rhombohedral RuAlCl6 (R-3m), -1% uniaxial deformation along [0001] | DFT-LDA (remark: not the ground state) | max. atomic spin moment ms 0.709 μB
tetragonal AlGaTe5 (I-4) | LDA+SOC | calculated direct gap Eg,dir 0.961 eV
orthorhombic Rh2Ni3 (Immm), -1.5% equibiaxial strain in (100), other strain components zero | optB88-vdW | density of electronic states g(E) within roughly 0.2 eV on either side of the Fermi level 1.941 states/eV per atom | electron spin polarization in an energy window around EF -0.50 % | max. atomic spin moment ms 0.223 μB
trigonal Sn2SiS2Se4 (P3m1) | rVV10 | lowest q = 0 optical phonon frequency ν_opt (minus sign if imaginary) 20.22 cm⁻¹
rhombohedral BaSb2B2O7 (R32) | GGA-PBEsol (remark: doubtful) | total (electronic + ionic) dielectric constant 16.8
monoclinic PbPtS3Se (C2/m) | BLYP (remark: doubtful: it includes the strain energy of another functional's geometry) | formation enthalpy -0.15 eV/atom
monoclinic Be2ZnSe3 (Cc), +3.6% (001) biaxial strain | r²SCAN | lowest q = 0 optical phonon frequency ν_opt (minus sign if imaginary) 78.01 cm⁻¹ | average high-frequency dielectric constant 5.850 | n_avg (long-wavelength limit, mean over directions) 2.419
rhombohedral Na4ZnP2 (R-3m) | GGA-PBEsol | volume per atom 24.6 Å³/atom
cubic Ti2TaSn (Fm-3m) | MACE-MPA-0 (machine-learned potential) | polycrystalline shear modulus in the Voigt-Reuss-Hill approximation 56.62 GPa | aggregate Young's modulus Y (VRH) 151.1 GPa | second-order elastic constant C11 198.7 GPa | second-order elastic constant C12 129.3 GPa | second-order elastic constant C44 78.65 GPa | Voigt-Reuss-Hill Poisson ratio ν_VRH 0.335
tetragonal TaZr2C3 (P4/nmm) | GGA-PBEsol | volume per atom 12.1 Å³/atom
Pd4Cu3 (R3) | GGA-PBEsol (remark: without LO-TO splitting) | highest-frequency Γ mode without LO–TO splitting 234 cm⁻¹
rhombohedral Be2CdZn2S5 (R3m), at a pressure of 12 GPa | r²SCAN | volume per atom 16.4 Å³/atom
tetragonal Ir2CuAl (P4/mmm) | PET-OMAD-S (machine-learned potential) | volume per atom 13.0 Å³/atom
monoclinic Ga2Hf2O7 (C2/m) | SCAN | electron effective mass m* 0.43 m₀
trigonal PtNiCuAl3 (P3m1), +2.4% uniaxial deformation along [1-100] | HSE | calculated E_gap 0.00 eV
Ni2CuAl3 (P-3m1) | HSE | volume per atom 12.2 Å³/atom